DFT results

amorphous 4:1:1 indium-gallium-zinc oxide, O atom (neighbours Zn at 1.97 Å (which has 4 O), In at 2.17 Å (5 O), In at 2.25 Å (6 O), In at 2.33 Å (6 O)), pristine, quenched model 1 by HSE06 ΔSCF on r2SCAN geometries (remark: not checked against measurements; a learned potential made the glass) → O 1s XPS binding energy shift vs. the mean over O atoms in the defect-free film -0.19 eV
neutral N atom interacting with a neutral Lu atom in vacuum, lowest-lying state found, unrestricted orbitals by scalar-relativistic r2SCAN (remark: spin-contaminated, so the true ground state's may differ) → 2M_S at R = 0.2 Å 0.00, 2M_S at R = 0.25 Å 0.00, 2M_S at R = 0.3 Å 0.00, 2M_S at R = 0.35 Å 0.00, 2M_S at R = 0.4 Å 0.00, 2M_S at R = 0.45 Å 0.00
amorphous SiO2 surface bearing 4.1 OH groups per nm², reaction O-H* + HfCl4 → O-HfCl3* + HCl at a full inhibitor layer of 1,3-dimethylimidazol-2-ylidene (bound by IMe + H* → C5H9N2*; 0.7 per nm²), supercell area of 1.45 nm² by rev-vdW-DF2//r2SCAN+rVV10 (remark: not checked against measurements; one patch of a glass that a learned potential made; the slab has a lower form) → transition-state level, with the zero of energy at the separated reactants -1.20 eV, reaction barrier from the adsorbed state 0.77 eV, shift of the transition-state energy by the inhibitor, inhibited less uninhibited surface, each at its best site -0.73 eV, reaction energy from the separated reactants to the adsorbed products -1.60 eV, overall reaction energy, separated reactants to separated products -1.24 eV
fluorite AuAl2(110) with 16.3 O atoms per nm², deposited at random and annealed, averaged over 2 independent structures, in-plane cell area 153 Å² by r2SCAN (remark: the bare face reconstructs in this cell) → mean Al–O bond distance across the interface between added atoms and substrate 1.81 Å
amorphous Ga-Zn oxide (Ga:Zn = 1:1), O atom (bonded to 1 Ga and 3 Zn; 2.81 Å from the defect) at an O vacancy holding one H (charge -1; as H on metal; the missing O was bonded to 2 Ga and 2 Zn; nearest metals Ga at 1.3 Å, Zn at 1.8 Å, Zn at 2.1 Å, Zn at 3.2 Å and Zn at 3.4 Å) by r2SCAN (remark: not checked against measurements; a learned potential made the glass; metals trap two of the electrons, and in HSE06 such forms are almost never as stable as charge +1; without the cell's charged background, about 0.2 eV higher per unit of positive charge; with the core hole its sign may differ) → ΔEB(O 1s, initial state) with respect to the pristine-film O average 0.34 eV, initial-state contribution to the O 1s binding energy shift, referenced to the same atom with no defect present 0.06 eV
amorphous HfO2 with 6.7 F per nm², O atom (in C2H3O2; bonded to C, and to Hf of the surface; one of 2 alike) of reacted acetic acid (split into C2H3O2 (on Hf) and H (on O)), coverage 0.84 per nm² by HSE06 ΔSCF on r2SCAN+rVV10 geometries (remark: its lab check passed, but had no case like this; one small patch, and a learned potential made the glass; the surface is metastable, as it has a lower form; other products may be lower) → O 1s core-electron binding energy (CEBE) from the adsorbate-free substrate's vacuum level on a scale anchored to one measured line 537.87 eV, O 1s CLS relative to the substrate component 2.24 eV
ordered Hf0.5Zr0.5O2 (Pc), Ga-on-Hf substitution, polar orthorhombic phase, Hf and Zr in alternate (001) planes, charge +1, spin 1, about C1 symmetry, nucleus: Ga with 5 O at 1.90 to 2.04 Å, part of the defect, 2.01 Å from the atom with the most spin by DD-PBE0 on HSE06 geometries (remark: a lower, rearranged state exists) → ⁶⁹Ga nuclear quadrupole coupling eQV_zz/h -16.1 MHz, Voronoi spin population of the atom -0.010 electrons
fluorinated monoclinic ZrO2(-111), with 18.0 F per nm², reaction Zr(TMEDA)* + 4 F* → Zr vacancy + ZrF4(TMEDA)(g) (TMEDA = tetramethylethylenediamine) at a top Zr atom (originally bonded to already come out onto the surface, 6.4 Å from its site, and has 6 F), in a rebuilt form of the surface, 1.33 nm² cell by r2SCAN+rVV10 (remark: not checked against measurements; the surface has many rebuilt forms, and lower ones may exist; the surface is metastable, as it has a lower form) → ΔE_des of the etch product 3.25 eV
the aqueous equilibrium [MnCl2(H2O)4] + Cl⁻ ⇌ [MnCl3(H2O)2]⁻ + 2 H2O by LC-ωPBE-D3(BJ)/SMD//B3LYP-D4 with no outer waters (remark: the same calculation in ωB97M-V/SMD missed its lab check; the method's mean absolute error on like measurements is 8.8 log units) → log10 of the stability constant at 25 °C 7.9
amorphous Al2O3 surface bearing 7.2 OH groups per nm², Mo(CO)6 adsorbed on a full inhibitor layer of butyl(dimethylamino)dimethylsilane (bound by SiMe2(nBu)(NMe2) + H* → SiC6H15* + C2H7N; 2.7 per nm²), less one molecule per cell,, in-plane cell area 1.11 nm², pressure of the gas 10 Pa by transition-state theory on rev-vdW-DF2//r2SCAN+rVV10 (remark: not checked against measurements; one patch of a glass that a learned potential made; the reference layer relaxed to a lower form; the slab has a lower form; with estimated vibrations) → log10 of the fractional coverage of physisorbed or chemisorbed intact molecules in equilibrium with the gas at 250 °C, not counting reactions -9.5
interstitial N at the Σ5(310)[001] STGB in CsCl-type NiAl, with 3.86 solute atoms per square nanometre by r2SCAN (remark: the solute changed the boundary's structure) → smallest distance between an nitrogen atom and any aluminum atom 1.84 Å, smallest distance between an nitrogen atom and any nickel atom 2.00 Å, solute-induced expansion normal to the boundary (relative to the clean boundary) 0.11 Å
O at an interstitial site in amorphous InGaZnO4 formed by cooling at 270 K/ps, at a site where it rests at charge 0 as a peroxide ion, with O bonded to In at 2.18 Å, In at 2.21 Å, and O bonded to In at 2.11 Å by r2SCAN (remark: a learned potential made the glass; not checked against measurements, and a related check on crystals missed; the RPA puts such levels lower in energy; one site in one model) → charge-state transition level (0/−2) under the CBM 0.76 eV
bare TiN(100) slab, reaction [C2H3O2]* + MoCp2H2 → H* + [C2H3O2]MoH(C5H5)2* (MoCp2H2 = bis(cyclopentadienyl)dihydridomolybdenum) at a full inhibitor layer of acetic acid (bound by AcOH → C2H3O2* + ½ H2; 5.6 per nm²), less one molecule per cell,, in-plane cell area 1.78 nm², pressure of the gas 10 Pa by transition-state theory on r2SCAN+rVV10 (remark: not checked against measurements; a spectator ligand has slipped on or left its metal; from a constrained structure, not a true saddle; the constraint may raise the top; with estimated vibrations) → log10(k_−1/s⁻¹) for the reverse step at 250 °C 3.3
non-crystalline In-Ga oxide of metal composition In:Ga = 1:2, In atom (neighbours O at 2.09, 2.11, 2.17 and 2.19 Å; H at 2.03 Å; nearest metal Ga at 2.90 Å; 1.8 Å from the defect) at an O vacancy holding one H (charge 0; as H on metal; the missing O was bonded to 2 In and 1 Ga; nearest metals In at 1.8 Å, Ga at 1.9 Å, In at 2.4 Å, Ga at 3.2 Å and Ga at 3.3 Å) by LAK on r2SCAN geometries (remark: not checked against measurements; a learned potential made the glass; it may ionize in a larger cell; the isotropic part lacks core polarization; this form is never the stable one in HSE06) → A_iso(¹¹⁵In) 483 MHz, principal ¹¹⁵In hyperfine coupling constant of least magnitude 442 MHz, intermediate-magnitude principal value of the ¹¹⁵In hyperfine tensor 449 MHz, largest-magnitude eigenvalue of the In-115 hyperfine matrix 557 MHz
the gas-phase reaction SiMe3(NC4H8) + NH3 → SiMe3(NH2) + pyrrolidine, NC4H8: pyrrolidino by transition-state theory on r2SCAN-D4//PBE0-D3(BJ) (remark: not checked against measurements; the barrier from the reactants' complex may be much higher) → lg(k′/s⁻¹) at 200 °C and 100 Pa coreactant partial pressure, pseudo-first-order -12.0, lg(k′/s⁻¹) at 300 °C and 100 Pa coreactant partial pressure, pseudo-first-order -9.5, lg(k′/s⁻¹) at 400 °C and 100 Pa coreactant partial pressure, pseudo-first-order -7.8
Si guest atoms at the symmetric (10-13)[1-210] tilt boundary of hcp Ru, replacing Ru, 1.5 solute atoms per nm² by LAK + Landauer transport (remark: the same calculation in r2SCAN missed its lab check on pure metals' clean boundaries; may not be converged) → excess specific resistance relative to the clean boundary 0.087 fΩ m², resistance–area product (RA) 0.406 fΩ m², average probability of electron reflection 41.8 %, specific Landauer conductance (per unit area) 1.031 ×10¹⁵ S/m²
H2SO5 oxidation of the Si–H bond of the Si model cluster SiH(SiH3)2–H in water, 3 more explicit waters, c(etchant) = 1 mol/L, etchant preassembled, oxidation in one step by ωB97M-V/C-PCM//B3LYP-D4 (remark: this method missed its lab check; the change with temperature is unreliable; B3LYP-D4 and ωB97M-V disagree, so the saddle may be misplaced; probably too high, as this functional overestimates saddles with a long O-O bond) → base-10 logarithm of the per-bond Eyring rate in s⁻¹ at 80 °C and a pre-associated etchant concentration of 1 mol L⁻¹ -11.2, base-10 logarithm of the per-bond Eyring rate in s⁻¹ at 130 °C and a pre-associated etchant concentration of 1 mol L⁻¹ -9.2
amorphous silicon nitride with 20 at.% incorporated H (SiN:H, simulated as Si44N62H26), reaction Si-N + NH3 → Si-NH2 + H-N of one molecule with one Si-N bond, at one 1.79 Å bond picked for a low transition state and for a low product, with the attacked Si bonded to 1 H and 3 N, and the leaving N to 1 H and 2 Si at angles of 109° and 136° to the bond by rev-vdW-DF2 on r2SCAN+rVV10 geometries (remark: the same calculation in r2SCAN+rVV10 missed its lab check on reaction energies; the glass is a bond-switching model; includes a lasting rearrangement of the glass) → reaction energy relative to the gas-phase molecule and the pristine glass (negative = exothermic) -0.75 eV
near-interface V_O at Si(001)/SiO2, interface model 2, 1.4 Å into the Si from interface 1, total charge 0, reaction: Si-Si + H2 → Si-H + H-Si by RPBE + transition-state theory with a kT/h prefactor (remark: one path at one site in one model; may include a change elsewhere in the stack; the reactants have a lower arrangement; not checked against measurements) → log10 of the forward rate constant (s⁻¹) from the ZPE-corrected barrier at 125 °C -12.1, log10 of the forward rate constant (s⁻¹) from the ZPE-corrected barrier at 400 °C -1.6
hydrogen-passivated germanium (110) surface, reaction SiH4(g) + H* → SiH3* + H2(g) (exchange with a surface group; the molecule's Si atom gives one of its own H atoms to the leaving group, and takes the surface's) at a surface Ge atom, surface supercell of 1.36 nm² by ωB97M-V//r2SCAN+rVV10 with a CCSD(T) cluster correction (remark: not checked against measurements; a lower path may exist) → energy barrier measured from the adsorbed state 2.54 eV, ΔE‡ measured from the infinitely separated reactants 2.38 eV, reverse barrier from the adsorbed products 2.65 eV, maximum uphill energy along the full pathway through desorption, from any state to any later one 2.54 eV
the gas-phase reaction CoF2 → CoF + F by ωB97M-V//PBE0-D3(BJ) (remark: spin-contaminated) → BDE_298 519.8 kJ/mol, Gibbs energy change on reaction at 298 K and 1 bar 481 kJ/mol, Gibbs energy change on reaction at 500 K and 1 bar 455 kJ/mol, Gibbs energy change on reaction at 700 K and 1 bar 428 kJ/mol
dissociation of adsorbed CCHCHCHC into adsorbed CCHCCHC and H on Co(0001) by RPBE//rev-vdW-DF2 (remark: not checked against measurements) → reaction energy relative to isolated adsorbed species, without coadsorbate interactions 1.01 eV
Bi-doped Si (Fd-3m, 2.3×10²⁰ cm⁻³, 0.463 at.% substitutional Bi), neutral dopants in a periodic supercell, undoped r2SCAN lattice parameters, without SOC by r2SCAN (remark: not checked against measurements) → v_doped/v_undoped (band velocity at the Fermi surface, supercell folding corrected) 0.95, spectral weight retained by the unfolded band at EF 95 %, Bi-projected weight of the band at EF 3.6 %, wavefunction weight of the undoped band on the replaced atom at kF 0.5 %
gas-phase reaction MoO(OiPr)4 → Mo(O)H(OiPr)3 + Me2CO by ωB97M-V//PBE0-D3(BJ) (remark: not checked against measurements) → enthalpy of reaction at 298 K 124.3 kJ/mol, Gibbs energy change on reaction at 298 K and 1 bar 62 kJ/mol, Gibbs energy change on reaction at 500 K and 1 bar 18 kJ/mol, Gibbs energy change on reaction at 700 K and 1 bar -24 kJ/mol
hydroxylated rutile SnO2(110), with 4.7 terminal OH and 4.7 bridging OH per nm², reaction O-H* + SiMe3(NMe2) → O-SiMe3* + HNMe2 (SiMe3(NMe2) = (dimethylamino)trimethylsilane), supercell area of 1.29 nm² by optB88-vdW//r2SCAN+rVV10 (remark: r2SCAN+rVV10 missed its lab check on barriers; a lower path may exist; sensitive to the slab's thickness) → transition-state level, with the zero of energy at the separated reactants -0.20 eV, largest Ea from a path minimum 0.80 eV
adsorbed SiH3SiH2SiH2 on the silicon-terminated (111) surface of C54-phase TiSi2 already bearing 8.8 bromine adatoms per square nanometer, A = 1.36 nm² by r2SCAN+rVV10//rev-vdW-DF2 (remark: the same calculation in rev-vdW-DF2 missed its lab check on clean surfaces; the surface itself rearranges; the layer rearranges into a higher form than its reference, and a lower one may exist; the layer has a lower arrangement that the search missed; the search may have missed a lower arrangement of the layer; may include a further rebuilding of the surface; the layer is metastable) → formation energy relative to SiH4(g) and H2(g) 0.24 eV, adsorption energy difference from the bare surface (positive if weaker) 1.03 eV
gaseous tBu, name: tert-butyl radical by ωB97M-V//ωB97X-D3(BJ) → IE_ad 6.61 eV
product complex for the gas-phase protonolysis reaction WCl5 + N2H4 → W(NH2NH)Cl4 + HCl, spin doublet by PBE0-D3(BJ)//ωB97X-D3(BJ) (remark: not checked against measurements; strong spin-orbit coupling is left out) → H_rel (298 K, separated reactants as zero) -73.8 kJ/mol
neutral complex [Bi(OH)3] in water, trigonal pyramid, spin singlet by ωB97M-V/SMD//B3LYP-D4 with 12 explicit outer waters → total IAO charge on the outer water molecules -0.22 e
gaseous bis(1-dimethylamino-2-methyl-2-propoxo)tin (Sn(dmamp)2), N atom (bonded to 3 C and Sn; one of 2 alike), single molecule in vacuum by HSE06 ΔSCF on r2SCAN+rVV10 geometries → vacuum-referenced N 1s core-level binding energy calibrated against one experimental peak 404.88 eV, XPS chemical shift of N 1s vs. N bonded to 3 H in NH3(g) -0.64 eV
2H-WS2 (P6_3/mmc), Si-on-W substitution by r2SCAN+rVV10 → net atomic charge of Si from Bader analysis, defect charge state -1 2.29 e, net atomic charge of Si from Bader analysis, defect charge state -2 2.35 e
one Mo ad-atom on Mo(110) covered by 1.0 ML of pseudomorphic Ru by r2SCAN+rVV10 (remark: the added element's arrangement is assumed) → closest Ru separation at the energetically most favourable adsorption site 2.35 Å, adatom height at the lowest-energy site, relative to the outermost atom of the clean surface 1.29 Å, Bader charge at the lowest-energy site 0.46 e, abs(μ_spin) on the adatom (Hirshfeld, lowest site) 0.00 Bohr magnetons